Compound & Case & Functional & Remark & Result \\
\hline
polar orthorhombic (Pca21) HfO2 with Sc on 6.25% of the cation sites and compensating vacancies on 1.56% of the O sites & (001) film at 0% biaxial strain, one quasi-random Hf30Sc2O63 cell, single domain, axis 1 the long one and 3 along the polarization as counted from fluorite & LDA & not checked against measurements & stiffness coefficient C11 415 GPa; stiffness coefficient C22 406 GPa; stiffness coefficient C33 402 GPa; stiffness coefficient C23 139 GPa; stiffness coefficient C13 134 GPa; stiffness coefficient C12 168 GPa \\
w-AlN:Y with Y at 33.3% of cation sites & (0001) film, +1% biaxial strain, one Al$_{32}$Y$_{16}$N$_{48}$ SQS, single-domain & r²SCAN & not checked against measurements & stiffness coefficient C11 249 GPa; stiffness coefficient C12 124 GPa; stiffness coefficient C13 115 GPa; stiffness coefficient C33 217 GPa; stiffness coefficient C44 83 GPa \\
polar Pca2₁ HfO$_{2}$ containing Sr on 6.25% of cation sites together with compensating O-site vacancies on 3.12% of O sites & biaxially strained (0%) (001) film, one Hf$_{30}$Sr$_{2}$O$_{62}$ special quasi-random supercell, monodomain state, direction 1 the long axis and direction 3 the polar axis, with P measured from fluorite & r2SCAN+rVV10 & not checked against measurements & stiffness coefficient C11 367 GPa; stiffness coefficient C22 358 GPa; stiffness coefficient C33 364 GPa; stiffness coefficient C23 118 GPa; stiffness coefficient C13 113 GPa; stiffness coefficient C12 140 GPa \\
w-Al$_{0.67}$Sc$_{0.33}$N with 2.08% As on the anion sublattice & fully relaxed, single Al$_{32}$Sc$_{16}$N$_{47}$As SQS, single domain & r2SCAN+rVV10 & not checked against measurements & stiffness coefficient C11 305 GPa; stiffness coefficient C12 150 GPa; stiffness coefficient C13 127 GPa; stiffness coefficient C33 217 GPa; stiffness coefficient C44 99 GPa \\
polar Pca2₁ Hf$_{0.5}$Zr$_{0.5}$O$_{2}$ containing Ca on 6.25% of cation sites together with compensating O-site vacancies on 3.12% of O sites & stress-free, one Hf$_{15}$Zr$_{15}$Ca$_{2}$O$_{62}$ SQS, monodomain, 1 = long axis, 3 = polarization direction with fluorite as the nonpolar reference & LDA & not checked against measurements & stiffness coefficient C11 373 GPa; stiffness coefficient C22 376 GPa; stiffness coefficient C33 378 GPa; stiffness coefficient C23 134 GPa; stiffness coefficient C13 134 GPa; stiffness coefficient C12 162 GPa \\
w-ZnO:Be with Be at 8.33% of cation sites & (0001) film, -1% biaxial strain, one Zn$_{44}$Be$_{4}$O$_{48}$ SQS, single-domain & GGA-PBEsol & not checked against measurements & stiffness coefficient C11 215 GPa; stiffness coefficient C12 129 GPa; stiffness coefficient C13 114 GPa; stiffness coefficient C33 246 GPa; stiffness coefficient C44 38 GPa \\
polar Pca2₁ Hf$_{0.5}$Zr$_{0.5}$O$_{2}$ containing Ba on 3.12% of cation sites together with compensating O-site vacancies on 1.56% of O sites & biaxially strained (+2%) (111) film, one Zr$_{16}$Hf$_{15}$BaO$_{63}$ special quasi-random supercell, monodomain state, direction 1 the long axis and direction 3 the polar axis, with P measured from fluorite & GGA-PBEsol & not checked against measurements & stiffness coefficient C11 286 GPa; stiffness coefficient C22 338 GPa; stiffness coefficient C33 341 GPa; stiffness coefficient C23 106 GPa; stiffness coefficient C13 80 GPa; stiffness coefficient C12 102 GPa \\
polar Pca2₁ Hf$_{0.5}$Zr$_{0.5}$O$_{2}$ containing Ga on 6.25% of cation sites together with compensating O-site vacancies on 1.56% of O sites & biaxially strained (+1%) (111) film, one Hf$_{15}$Zr$_{15}$Ga$_{2}$O$_{63}$ special quasi-random supercell, monodomain state, direction 1 the long axis and direction 3 the polar axis, with P measured from fluorite & GGA-PBEsol & not checked against measurements & stiffness coefficient C11 307 GPa; stiffness coefficient C22 362 GPa; stiffness coefficient C33 372 GPa; stiffness coefficient C23 123 GPa; stiffness coefficient C13 94 GPa; stiffness coefficient C12 118 GPa \\
Li and Ta co-doped wurtzite AlN (12.5% and 12.5% of cation sites, respectively) & fully relaxed, single Al$_{36}$Li$_{6}$Ta$_{6}$N$_{48}$ SQS, single domain & r2SCAN+rVV10 & not checked against measurements; the gap is narrow, which makes responses unsure & stiffness coefficient C11 307 GPa; stiffness coefficient C12 140 GPa; stiffness coefficient C13 111 GPa; stiffness coefficient C33 203 GPa; stiffness coefficient C44 105 GPa \\
Zn and Hf co-doped wurtzite AlN (16.7% and 16.7% of cation sites, respectively) & fully relaxed, single Al$_{32}$Zn$_{8}$Hf$_{8}$N$_{48}$ SQS, single domain & r²SCAN & not checked against measurements & stiffness coefficient C11 320 GPa; stiffness coefficient C12 140 GPa; stiffness coefficient C13 121 GPa; stiffness coefficient C33 265 GPa; stiffness coefficient C44 95 GPa \\
wurtzite AlN with Ca on 8.33% of the cation sites and Ti on 8.33% of the cation sites & (0001) film at +3% biaxial strain, one quasi-random Al40Ca4Ti4N48 cell, single domain & GGA-PBEsol & not checked against measurements & stiffness coefficient C11 280 GPa; stiffness coefficient C12 107 GPa; stiffness coefficient C13 112 GPa; stiffness coefficient C33 193 GPa; stiffness coefficient C44 108 GPa \\
wurtzite Al$_{0.75}$Sc$_{0.25}$N carrying Si on the cation sublattice at 4.17% site occupancy and C on the anion sublattice at 4.17% site occupancy & fully relaxed, single Al$_{34}$Sc$_{12}$Si$_{2}$C$_{2}$N$_{46}$ SQS, single domain & r²SCAN & not checked against measurements & stiffness coefficient C11 332 GPa; stiffness coefficient C12 148 GPa; stiffness coefficient C13 126 GPa; stiffness coefficient C33 244 GPa; stiffness coefficient C44 108 GPa \\
Li and Hf co-doped wurtzite GaN (8.33% and 16.7% of cation sites, respectively) & fully relaxed, single Ga$_{36}$Hf$_{8}$Li$_{4}$N$_{48}$ SQS, single domain & r²SCAN & not checked against measurements & stiffness coefficient C11 284 GPa; stiffness coefficient C12 122 GPa; stiffness coefficient C13 102 GPa; stiffness coefficient C33 258 GPa; stiffness coefficient C44 78 GPa \\
Zn and Hf co-doped wurtzite AlN (25% and 25% of cation sites, respectively) & fully relaxed, single Al$_{24}$Zn$_{12}$Hf$_{12}$N$_{48}$ SQS, single domain & GGA-PBEsol & not checked against measurements & stiffness coefficient C11 269 GPa; stiffness coefficient C12 138 GPa; stiffness coefficient C13 124 GPa; stiffness coefficient C33 181 GPa; stiffness coefficient C44 81 GPa \\
polar orthorhombic (Pca21) ZrO2 with Sc on 6.25% of the cation sites and compensating vacancies on 1.56% of the O sites & (001) film at +1% biaxial strain, one quasi-random Zr30Sc2O63 cell, single domain, axis 1 the long one and 3 along the polarization as counted from fluorite & r²SCAN & not checked against measurements & stiffness coefficient C11 289 GPa; stiffness coefficient C22 365 GPa; stiffness coefficient C33 364 GPa; stiffness coefficient C23 116 GPa; stiffness coefficient C13 84 GPa; stiffness coefficient C12 101 GPa \\
Zn and Ti co-doped wurtzite GaN (8.33% and 8.33% of cation sites, respectively) & (0001) film, 0% biaxial strain, one Ga$_{40}$Zn$_{4}$Ti$_{4}$N$_{48}$ SQS, single-domain & r²SCAN & not checked against measurements & stiffness coefficient C11 336 GPa; stiffness coefficient C12 135 GPa; stiffness coefficient C13 103 GPa; stiffness coefficient C33 353 GPa; stiffness coefficient C44 88 GPa \\
wurtzite ZnO with Ti on 2.08% of the cation sites and compensating vacancies on 2.08% of the cation sites & stress-free, one quasi-random Zn46TiO48 cell, single domain & r²SCAN & not checked against measurements & stiffness coefficient C11 194 GPa; stiffness coefficient C12 117 GPa; stiffness coefficient C13 104 GPa; stiffness coefficient C33 204 GPa; stiffness coefficient C44 36 GPa \\
Zn and Ti co-doped wurtzite AlN (16.7% and 16.7% of cation sites, respectively) & (0001) film, +1% biaxial strain, one Al$_{32}$Zn$_{8}$Ti$_{8}$N$_{48}$ SQS, single-domain & LDA & not checked against measurements & stiffness coefficient C11 325 GPa; stiffness coefficient C12 140 GPa; stiffness coefficient C13 127 GPa; stiffness coefficient C33 254 GPa; stiffness coefficient C44 96 GPa \\
polar Pca2₁ Hf$_{0.5}$Zr$_{0.5}$O$_{2}$ containing Gd on 6.25% of cation sites together with compensating O-site vacancies on 1.56% of O sites & biaxially strained (+1%) (001) film, one Hf$_{15}$Zr$_{15}$Gd$_{2}$O$_{63}$ special quasi-random supercell, monodomain state, direction 1 the long axis and direction 3 the polar axis, with P measured from fluorite & LDA & not checked against measurements & stiffness coefficient C11 356 GPa; stiffness coefficient C22 377 GPa; stiffness coefficient C33 356 GPa; stiffness coefficient C23 123 GPa; stiffness coefficient C13 117 GPa; stiffness coefficient C12 138 GPa \\
w-AlN:La with La at 4.17% of cation sites & fully relaxed, single Al$_{46}$La$_{2}$N$_{48}$ SQS, single domain & HSE & not checked against measurements & stiffness coefficient C11 370 GPa; stiffness coefficient C12 138 GPa; stiffness coefficient C13 110 GPa; stiffness coefficient C33 356 GPa; stiffness coefficient C44 109 GPa \\
wurtzite GaN with Sc on 50% of the cation sites & stress-free, one quasi-random Ga24Sc24N48 cell, single domain & HSE & not checked against measurements & stiffness coefficient C11 271 GPa; stiffness coefficient C12 145 GPa; stiffness coefficient C13 128 GPa; stiffness coefficient C33 161 GPa; stiffness coefficient C44 84 GPa \\
Ca and Nb co-doped wurtzite GaN (16.7% and 8.33% of cation sites, respectively) & fully relaxed, single Ga$_{36}$Ca$_{8}$Nb$_{4}$N$_{48}$ SQS, single domain & HSE & not checked against measurements & stiffness coefficient C11 265 GPa; stiffness coefficient C12 119 GPa; stiffness coefficient C13 103 GPa; stiffness coefficient C33 253 GPa; stiffness coefficient C44 70 GPa \\
ZrO$_{2}$:Ce (Pca2₁, Ce on 6.25% of cation sites) & biaxially strained (+3%) (111) film, one Zr$_{30}$Ce$_{2}$O$_{64}$ special quasi-random supercell, monodomain state, direction 1 the long axis and direction 3 the polar axis, with P measured from fluorite & GGA-PBEsol & not checked against measurements & stiffness coefficient C11 226 GPa; stiffness coefficient C22 332 GPa; stiffness coefficient C33 339 GPa; stiffness coefficient C23 98 GPa; stiffness coefficient C13 57 GPa; stiffness coefficient C12 71 GPa \\
wurtzite AlN with Lu on 33.3% of the cation sites & (0001) film at +2% biaxial strain, one quasi-random Al32Lu16N48 cell, single domain & GGA-PBEsol & not checked against measurements & stiffness coefficient C11 254 GPa; stiffness coefficient C12 124 GPa; stiffness coefficient C13 121 GPa; stiffness coefficient C33 176 GPa; stiffness coefficient C44 97 GPa \\